Computed values

cubic indium(III) oxide, aluminum–silicon complex (Al_In–Si_In), charge +1, C1 symmetry, local vibrational mode: the 7th highest of 8 found about its light atoms, mostly of atoms other than the defect's Si and Al, in a phonon gap by DFT (r2SCAN) (remark: the structure may be metastable in r2SCAN; the defect has a further local mode, which wasn't calculated) -> squared amplitude of the normalised mass-weighted eigenvector on one O atom at a distance of 1.96 Å from the defect Al 0.09, fraction of the mode's kinetic energy localized on the defect's Al atom 0.07, kinetic energy fraction of the mode localized on an O atom near the defect 0.07, squared amplitude of the normalised mass-weighted eigenvector on one O atom at a distance of 1.70 Å from the defect Si 0.05, squared amplitude of the normalised mass-weighted eigenvector on one O atom at a distance of 1.97 Å from the defect Al 0.05, squared amplitude of the normalised mass-weighted eigenvector on one O atom at a distance of 1.95 Å from the defect Al 0.04
a-SiO₂ with F coverage of 4.1 nm⁻², N atom (bonded to 2 C and Hf, and to Si of the surface) of intact adsorbed Hf(NEtMe)4, coverage 0.69 per nm² by PBEsol ΔSCF on r2SCAN+rVV10 geometries (remark: not checked against measurements; one small patch, and a learned potential made the glass; the surface is metastable, as it has a lower form) -> nitrogen 1s core-level shift (CLS) from the N site with 2 C and one Hf as nearest neighbours in an isolated Hf(NEtMe)4 molecule 1.92 eV
amorphous In-Ga-Zn oxide (In:Ga:Zn = 1:2:1), O atom (bonded to 2 Ga and 1 Zn; 3.33 Å from the defect) at interstitial H (charge -1; as H on metal; nearest metals In at 1.7 Å, Ga at 1.8 Å, Ga at 2.5 Å, Zn at 3.1 Å and Ga at 3.4 Å) by DFT (r2SCAN) (remark: not checked against measurements; a learned potential made the glass; usually not the lowest form at this charge; includes a lasting rearrangement of the glass; without the cell's charged background, about 0.2 eV higher per unit of positive charge; with the core hole its sign may differ) -> initial-state O 1s core-level binding energy shift relative to the O average in the defect-free film 0.27 eV, defect-induced initial-state shift in the O 1s binding energy of the same atom 0.13 eV
orthorhombic hafnia [Pca2₁], zirconium substitutional on hafnium, charge -1, spin 1/2, about C1 symmetry, nucleus: Hf with 7 O at 2.05 to 2.23 Å, 3.39 Å from the atom with the most spin by PBEsol on HSE06 geometries (remark: the electron may be partly the host's own) -> Voronoi spin population of the atom 0.045 electrons
a-GaZnO (Ga:Zn = 2:1), O atom (bonded to 2 Ga and 1 Zn; 2.47 Å from the defect) at an O vacancy holding one H (charge -1; as H on metal; the missing O was bonded to 3 Ga; nearest metals Ga at 1.7 Å, Ga at 1.8 Å, Ga at 2.2 Å, Zn at 2.9 Å and Ga at 3.1 Å) by DFT (r2SCAN) (remark: such values missed their lab check; a learned potential made the glass; metals trap two of the electrons) -> ¹⁷O NMR quadrupolar coupling parameter C_Q 4.86 MHz, electric-field-gradient (EFG) asymmetry η 0.89
alpha-aluminum oxide, rhodium in an interstitial position, charge +2, spin 1/2, about Ci symmetry, nucleus: Al with 6 O at 1.81 to 2.08 Å, 2.86 Å from the atom with the most spin, mean of 2 alike by DD-PBE0 on HSE06 geometries (remark: the isotropic part lacks core polarization) -> a_iso(²⁷Al) -1.78 MHz, ²⁷Al anisotropic hyperfine constant b (A∥ = a + 2b) 0.62 MHz
clean GaN(10-10), ordered monolayer of the phosphonic acid C6H2F5O3P (R-PO(OH)2 → RPO3H* + H*, R = pentafluorophenyl, H* on a surface anion), 3.04 molecules per nm², 1 per cell by rev-vdW-DF2 (remark: this kind of calculation missed its lab check; such tilts were far too large; protons moved, so the layer isn't quite the equation's product) -> chain tilt angle from the surface normal 35 deg
hexagonal tantalum diboride [P6/mmm], carbon interstitial migration, in the fastest direction, within the (001) plane by RPBE + harmonic transition-state theory on rescaled r2SCAN geometries and vibrations (remark: not checked against measurements; the real crystal is probably full of vacancies, unlike this ideal one; most of the impurity would be trapped at vacancies, so a measured diffusivity would be lower) -> log₁₀ D (D in m²/s) at 100 °C -14.8, log₁₀ D (D in m²/s) at 400 °C -11.2, log₁₀ D (D in m²/s) at 800 °C -9.6, activation energy for diffusion from the Arrhenius slope at 400 °C 0.59 eV, log₁₀[D₀/(m² s⁻¹)] at 400 °C -6.9
4H-silicon carbide [P6₃mc], iron in an interstitial position, 4H polytype, charge -2, atom: Si with 4 C at 1.88 to 1.95 Å and 1 Fe at 2.21 Å, 2.2 Å from the defect by PBEsol ΔSCF on r2SCAN geometries (remark: such values missed their lab check; the frozen core may make Si's shifts 10 to 20% too large) -> ΔEB(Si 2p) relative to the same site in the perfect lattice -1.08 eV, Si 2p core-level binding energy shift relative to the average over Si sites in the perfect crystal -1.06 eV
rhombohedral PZT 50/50 [R3m], nickel substitutional on zirconium by hybrid DFT (HSE06) (remark: less sure for a partly filled d or f shell; the host's gap is unsure; this method missed its lab check) -> ε(2-/0) − Ev 0.51 eV, Ec − ε(2-/0) 3.41 eV
monoclinic gallium(III) oxide, iron–lithium complex (Fe_Ga–Li_Ga), charge 0, spin 5/2, on the Ga site with 4 O at a mean 1.84 Å and the Ga site with 6 O at a mean 2.00 Å, about C1 symmetry, nucleus: O with 2 Ga at 1.83 to 1.98 Å and 1 Fe at 1.94 Å, 1.94 Å from the atom with the most spin by r2SCAN on HSE06 geometries -> oxygen-17 quadrupole coupling constant (QCC) 4.88 MHz, Voronoi spin population of the atom 0.138 electrons
β-Si3N4(0001) with 6.0 NH2 and 6.0 NH per nm², after adsorbing 0.7 HF per nm², 1.50 nm² cell by r2SCAN+rVV10 -> mean Bader charge before the modification, lifted surface N bonded to 1 H of the added atoms -1.57 e, mean Bader charge after the modification, lifted surface N bonded to 1 H of the added atoms -1.10 e
C replacing O, plus added H, near the interface of an amorphous Al₂O₃ layer on amorphous InGaZn₄O₇, 1.9 Å into the amorphous InGaZn4O7 from interface 1 by hybrid DFT (HSE06) (remark: one site in one model; the passivant doesn't stay bonded at the defect) -> net spin moment, q = +4 1 μ_B, largest local magnetic moment by Hirshfeld analysis, on C, charge state +4 0.33 μ_B
fluorinated m-ZrO₂(-111) with 18.0 F/nm², ligand transfer F* + TiCl4 → Cl* + TiFCl3, which hands Cl to a top Zr atom (originally bonded to 5 F and 3 O; already with 2 Cl in place of as many F), 1.33 nm² cell by r2SCAN+rVV10 (remark: this method missed its lab check on barriers; a ligand has nearly transferred in the adsorbed state; a lower path may exist; other bonds change too; the products lie above the transition state; the saddle covers only part of the step; the starting surface has a lower form; the surface is metastable, as it has a lower form) -> activation barrier relative to the adsorbed state 0.18 eV
the reaction COOH* → CO* + OH* on Al-terminated D023-ZrAl3(110) by rev-vdW-DF2 (remark: not checked against measurements) -> energy of reaction with all species adsorbed separately -0.83 eV
clean Si(100)-p(2×2) surface with asymmetric dimers, N atom (bonded to 2 C and Si, and to Si of the surface; one of 2 alike) of intact adsorbed SiH2(NEt2)2, coverage 0.42 per nm² by HSE06 ΔSCF on r2SCAN+rVV10 geometries (remark: not checked against measurements; partly dissociated, with a bond stretched by over 18%; at best metastable, as a reacted form is lower) -> N 1s core-level BE shift referenced to N bonded to 2 C and Si in the isolated BDEAS precursor 0.42 eV